Simulation summary

Ru(C2H5)Cp(CO)2 adsorbed on Ru(0001); r2SCAN+rVV10//rev-vdW-DF2 (remark: the same calculation in rev-vdW-DF2 missed its lab check); adsorption energy (negative values indicate binding) -3.31 eV; formation energy w.r.t. Ru(s) + CH4(g) + H2O(g) + H2(g) 9.23 eV
EtCOOH adsorbed on fluorinated α-Al2O3(0001), with 15.3 bridging F per nm², coverage 0.73 per nm², intact; rev-vdW-DF2//r2SCAN+rVV10 (remark: not checked against measurements); E_ads (negative for stable adsorption) -0.29 eV
HNMe2 adsorbed on Si(100)-(2×1), with one NH2 and one H on each dimer, and every NH2 on the same side of the row, coverage 0.85 per nm², intact; r2SCAN+rVV10 (remark: not checked against measurements); E_ads (negative for stable adsorption) -0.49 eV
(CH3)3CNH2(ads) on PF3-precovered Mo(110) with a PF3 areal density of 3.6 × 10^14 cm⁻², slab cell with a surface area of 1.12 nm²; r2SCAN+rVV10//rev-vdW-DF2 (remark: the same calculation in rev-vdW-DF2 missed its lab check on clean surfaces); adsorption energy (negative values indicate binding) -1.84 eV; adsorption energy penalty vs. the clean surface (positive = weaker binding) -0.35 eV
SiH3 on NH-covered TiN(111) (θ = 1 ML NH, next-layer N sites), not dissociated, surface concentration 1.08E14 cm-2; RPBE (remark: not checked against measurements; an idealized termination); E_ads (negative for stable adsorption) -1.19 eV
atomic bromine adsorbed on Al-terminated Al3Ti(110); optB88-vdW//rev-vdW-DF2 (remark: the same calculation in rev-vdW-DF2 missed its lab check); adsorption energy (negative values indicate binding) -3.23 eV; E_form using HBr gas and H2 gas as references -1.61 eV
atomic N adsorbed on α-cristobalite SiO2(101) with 4.9 Si-CH3 per nm², coverage 0.61 per nm²; r2SCAN+rVV10 (remark: not checked against measurements; at best metastable, as a reacted form is lower in r2SCAN+rVV10); E_ads (negative for stable adsorption) -0.11 eV; adsorption energy E_ads, with ½ E(N2) as the adsorbate reference 4.69 eV
CO/monolayer WS2, freestanding, not dissociated, surface concentration 0.72E14 cm-2; HSE06-D3//r2SCAN+rVV10 (remark: not checked against measurements); E_ads (negative for stable adsorption) -0.17 eV
SiH2 adsorbed on bare monoclinic HfO2(-111), coverage 0.76 per nm², intact; rev-vdW-DF2//r2SCAN+rVV10 (remark: not checked against measurements; a bond of the surface opens); E_ads (negative for stable adsorption) -1.65 eV
EtI adsorbed on β-Si3N4(0001) with 6.0 NH2 and 6.0 NH per nm², not dissociated, surface concentration 0.67E14 cm-2; HSE06-D3//r2SCAN+rVV10 (remark: not checked against measurements); E_ads (negative for stable adsorption) -0.53 eV
EtNH2 adsorbed on Si0.5Ge0.5(100)-(2×1), with one H on each dimer atom, not dissociated, surface concentration 0.82E14 cm-2; rev-vdW-DF2//r2SCAN+rVV10 (remark: not checked against measurements; one random arrangement of the alloy); E_ads (negative for stable adsorption) -0.30 eV
AlFI2 adsorbate on the Al/Rh-terminated RhAl(110) facet; r2SCAN+rVV10//rev-vdW-DF2 (remark: the same calculation in rev-vdW-DF2 missed its lab check; a bond is so stretched that an adsorbate may be little more than its pieces; some starts fell apart, so it may be short-lived); adsorption energy (negative values indicate binding) -3.48 eV; formation energy w.r.t. Al(s) + HF(g) + HI(g) + H2(g) -6.63 eV
CH3NH2* on ScSi(010) (Sc/Si termination, cell with c < a < b); rev-vdW-DF2 (remark: this method missed its lab check; the program warned about an electronic state); adsorption energy (negative values indicate binding) -1.17 eV; ΔEf (vs. CH4(g), NH3(g), H2(g)) -0.13 eV
Ni(PF3)4 adsorbed on Ni/Si-terminated NiSi(010) (axes b < a < c); r2SCAN+rVV10//rev-vdW-DF2 (remark: the same calculation in rev-vdW-DF2 missed its lab check; the surface itself rearranges); adsorption energy (negative values indicate binding) -0.56 eV; formation energy w.r.t. Ni(s) + HF(g) + PH3(g) + H2(g) -8.79 eV
SiF2/MoSi2(10-11) (hexagonal phase, Si termination); RPBE//rev-vdW-DF2 (remark: the same calculation in rev-vdW-DF2 missed its lab check); adsorption energy (negative values indicate binding) -1.65 eV; ΔEf (vs. HF(g), SiH4(g), H2(g)) -2.54 eV
HI on Rh(111) with 6.0 preadsorbed I atoms per nm², slab cell with a surface area of 1.01 nm²; RPBE//rev-vdW-DF2 (remark: the same calculation in rev-vdW-DF2 missed its lab check on clean surfaces); adsorption energy (negative values indicate binding) 0.37 eV
Al(CH3)BrCl adsorbate on the Al/Sc-terminated Al3Sc(111) facet; optB88-vdW//rev-vdW-DF2 (remark: the same calculation in rev-vdW-DF2 missed its lab check; some starts fell apart, so it may be short-lived); adsorption energy (negative values indicate binding) -1.89 eV; reaction energy of formation from solid aluminum and the gases HBr, CH4, HCl and H2 -3.65 eV
cyclopentadiene adsorbed on Al/Ni-terminated NiAl(110); optB88-vdW//rev-vdW-DF2 (remark: the same calculation in rev-vdW-DF2 missed its lab check); adsorption energy (negative values indicate binding) -0.52 eV; E_form using CH4 gas and H2 gas as references 5.45 eV
EtOH adsorbed on bare α-MoO3(010), coverage 0.77 per nm², intact; ωB97M-V//r2SCAN+rVV10; E_ads (negative for stable adsorption) -0.38 eV
GaMe3 adsorbed on hydroxylated bixbyite In2O3(111), with 3.4 bridging OH per nm², coverage 0.56 per nm², intact; r2SCAN+rVV10 (remark: not checked against measurements; at best metastable, as a reacted form is lower in r2SCAN+rVV10); E_ads (negative for stable adsorption) -1.54 eV